First-principles data

1. Y2FeNi2 in No. 64: DFT-r2SCAN energy of the lowest non-altermagnetic order relative to the lowest altermagnetic order -254.2 meV per magnetic atom